1. Ga2In2SeTe3 (space group P3m1, trigonal), neutral In-on-Ga antisite defect (next to 1 In and 3 Se), 32-atom host supercell, chemical potentials taken from the elemental phases: HSE06+D3(BJ) (remark: doubtful: it includes the strain energy of another functional's geometry) formation energy -0.4 eV
2. (100) Cu2La3Sn2 surface (space group Immm, orthorhombic), 6.6 Å thick film: MACE-MPA-0 (machine-learned potential) surface energy 0.9 J/m²
3. CaO2Zn (space group Pnma, orthorhombic): DFT-PBEsol bulk modulus 113 GPa
4. Ca3Ga4Al2 (space group C2/m), (010) surface, 8.8 Å film: DFT (LDA) work function 3.9 eV
5. Cu2LaMg6 (space group P4/mmm, tetragonal), neutral Mg-on-La antisite defect, 72-atom host supercell, chemical potentials taken from the elemental phases: DFT-HSE06 (remark: doubtful: it includes the strain energy of another functional's geometry) formation energy 1.4 eV
6. VRu2Zn (space group Fm-3m), neutral Zn-on-V antisite, 32-atom cell: DFT-PBEsol density of states within about 0.4 eV of the Fermi level 0.836 states/eV per atom
7. Al2Br3P3Si2 (space group P31m, trigonal): DFT (LDA) calculated smallest direct gap 2.202 eV
8. WTiSi2 (space group Pmn21): DFT (LDA) density of states within about 0.2 eV of the Fermi level 0.474 states/eV per atom
9. Cu2Bi2O2SSe (space group P4mm), sheet, 1 layer: r2SCAN+rVV10 formation energy -0.6 eV per atom
10. (100) BiGePd surface (space group C2/m, monoclinic), 13.1 Å thick film: MACE-MPA-0 (machine-learned potential) surface energy 0.4 J/m²
11. CdPb2SeTe2 (space group C2/m, monoclinic): TPSS electron effective mass 0.22 electron masses
12. Ni3N (space group P6322), (11-20) surface, 11.4 Å film: DFT-r2SCAN calculated band gap 0.0 eV
13. (100) Au5MgSr surface (space group I-4m2, tetragonal), 3.6 Å thick film: HSE12 calculated band gap 0.0 eV
14. CoCrTi2 (space group P4/mmm, tetragonal): PBEsol+DMFT calculated band gap 0.0 eV
15. SbSc2Se (space group C2/m, monoclinic): DFT-r2SCAN lattice constant a 6.928 Å, lattice constant b 4.001 Å, lattice constant c 6.990 Å, density 5.278 g/cm³, mean distance to the nearest neighbour 2.813 Å, mean distance from Sb to its 6 nearest neighbours 2.891 Å
16. YInSnBr6 (space group P312): DFT-r2SCAN (remark: without LO-TO splitting) highest zone-center phonon 182 cm⁻¹
17. bismuth tantalate (BiTaO4) (space group P-1, triclinic), Cd substituting for Bi (site 1 of 2), site fraction 1/4: mBJ net spin moment of the cell 1 μB, largest spin moment on one atom 0.262 μB
18. CdGe2O5 (space group P-1), (100) surface, 9.7 Å film: MACE-MPA-0 (machine-learned potential) (remark: doubtful) surface energy 0.9 J/m²
19. GaMgPt2 (space group I4/mmm, tetragonal), Li substituting for Mg, site fraction 1/8: r2SCAN+D3(BJ) substitution energy -0.1 eV
20. RuRh2Pd (space group R-3m), (11-20) surface, 5.4 Å film: HSE12 density of states within about 0.2 eV of the Fermi level 0.653 states/eV per atom
21. CoGeTi (space group P63mc, hexagonal): DFT-PBEsol density of states within about 0.2 eV of the Fermi level 1.014 states/eV per atom, shear modulus (Hill average) 65.88 GPa, Young's modulus (Hill average) 174.7 GPa, elastic constant C11 294.4 GPa, elastic constant C12 164.8 GPa, elastic constant C13 115.9 GPa
22. AgAsSe4Tl2 (space group P1, triclinic), Pb substituting for Ag, site fraction 1/4: DFT-HSE06 (remark: doubtful: the run may have ended in a false, metastable or unconverged electronic or spin state) calculated widest gap near the Fermi level 0.647 eV
23. chromium disilicide (CrSi2) (space group Fddd, orthorhombic), (010) surface, 9.5 Å thick film: LAK (remark: doubtful: it includes the strain energy of another functional's geometry) surface energy 1.7 J/m²
24. Ge2LaMnTi (space group I-4m2, tetragonal): DFT-r2SCAN (remark: doubtful) density of states within about 0.2 eV of the Fermi level 0.628 states/eV per atom, spin polarisation near the Fermi level -32.76 %, largest spin moment on one atom 3.368 μB